DFT results

| Compound | Symmetry | Method | Remark | Result |
|---|---|---|---|---|
| P63/mmc Ti(10-10) on I41/amd SrCu2O2(100) | - | r2SCAN+rVV10 with HSE06 band edges | this method failed a lab check: a barrier's change between two metals on one substrate | n-type Schottky barrier height 0.944 eV; p-type Schottky barrier height 2.15 eV |
| film of bcc Mo(110) on rhombohedral Al$_{2}$O$_{3}$(0001), coincidence cell 3 | - | r2SCAN+rVV10 | - | shortest film–substrate distance 2.47 Å; dipole potential step across the interface 0.726 eV |
| TiTaC | P$\bar{3}$m1 | r2SCAN meta-GGA | - | formation energy per atom -0.7 eV/atom |
| film of perovskite GdGaO$_{3}$(001) on cubic Si(110) | - | r2SCAN+rVV10 | - | work of separation 2.08 J m⁻²; shortest film–substrate distance 1.77 Å; dipole potential step across the interface -1.85 eV |
| Ta on InP(001) | - | r2SCAN meta-GGA | - | interfacial energy -0.629 J m⁻² |
| cubic CaS(100)/defect chalcopyrite ZnIn$_{2}$Se$_{4}$(100) heterojunction | - | r2SCAN+rVV10 with HSE06 band edges | - | valence band offset ΔE$_{v}$ (positive if lower in ZnIn$_{2}$Se$_{4}$) 1.01 eV; conduction band offset ΔE$_{c}$ (positive if lower in ZnIn$_{2}$Se$_{4}$) 2.59 eV |
| Fm-3m CaF2(110) on R-3c AlF3(10-14) | - | r2SCAN+rVV10 with HSE06 band edges | - | valence band offset ΔE$_{v}$ (positive if lower in AlF$_{3}$) 1.11 eV; conduction band offset ΔE$_{c}$ (positive if lower in AlF$_{3}$) -0.145 eV |
| cubic NaCl(110)/rhombohedral KHoS$_{2}$(10$\bar{1}$4) heterojunction, coincidence cell 2 | - | r2SCAN+rVV10 with HSE06 band edges | 4f levels left out | valence band offset ΔE$_{v}$ (positive if lower in KHoS$_{2}$) -2.44 eV; conduction band offset ΔE$_{c}$ (positive if lower in KHoS$_{2}$) 1.06 eV |